Calculated properties

1. pristine iridium (111) substrate, surface Ir atom (bonded to 9 Ir, and to C of the adsorbate; 0.2 Å above the adsorbate-free surface's top heavy atom) beside intact adsorbed MgCp2, surface coverage 0.98 nm⁻²: RPBE ΔSCF on r2SCAN+rVV10 geometries (remark: its lab check passed, but had no case like this; partly dissociated, with a bond stretched by over 18%) Ir 4f7/2 binding energy (referenced to the Fermi level, calibrated to one measured line) 60.52 eV, Ir 4f7/2 relative binding energy (substrate line set to zero) -0.29 eV